| formula | symmetry | case | theory | size of cubic forces relative to harmonic forces in per cent for classical thermal motion | four-phonon scattering as a percentage of all scattering of heat-carrying phonons | 100 × κ_C/(κ_P + κ_C) |
|---|---|---|---|---|---|---|
| cubic Co3S4 | Fd-3m | for T = 600 K | r2SCAN | 22 | 8 | 3 |
| K2Nd2IrO7 | R-3c | at 300 K | r2SCAN | 16 | 12 | 11 |